DFT results

r2SCAN+rVV10 run on YCoGeH2 in P-6m2 finished: ΔHf = -0.56 eV atom⁻¹
r2SCAN run on ScIrF6 in R-3 finished: ΔHf = -2.88 eV atom⁻¹
r2SCAN run on LiAuF6 in P21/c finished: ΔHf = -1.63 eV atom⁻¹
r2SCAN+rVV10 run on Ag2FeSnSe4 in Pmn21, No. 31 finished: ΔHf = -0.28 eV atom⁻¹; vs lab value: Ag2FeSnSe4 (phase not stated): formation enthalpy = -251.8 kJ/mol (298 K, first of two phase regions, EMF of galvanic cells)